r²SCAN ΔSCF on r²SCAN+rVV10 geometries predicts that an N atom (in a molecule with no bond to the surface; bonded to 2 C and Sn; one of 3 alike) of intact adsorbed Sn(NMe2)4 on amorphous SiO2 surface with OH at an areal density of 4.1 nm⁻² (adsorbed at an areal density of 0.69/nm²) (remark: its lab check passed, but had no case like this; one small patch, and a learned potential made the glass; the surface is metastable, as it has a lower form; at best metastable, as a reacted form is lower) has a N 1s BE (vs. E_vac of the adsorbate-free surface, one-point calibration to experiment) of 404.08 eV.
HSE06 ΔSCF on r²SCAN+rVV10 geometries gives a surface N atom (bonded to 3 H and Si; donating an H bond to Cl, donating 2 H bonds to N; level with the adsorbate-free surface's top heavy atom) beside reacted HCl (split into Cl (with no bond to the surface) and H (on N)) on β-Si3N4(10-10) (4.5 NH2/nm², 4.5 NH/nm²) (adsorbed at an areal density of 0.76/nm²) (remark: its lab check passed, but had no case like this; other products may be lower) a N 1s BE (vs. E_vac of the adsorbate-free surface, one-point calibration to experiment) of 404.25 eV and an EB(N 1s) − EB(substrate N 1s) of 2.85 eV.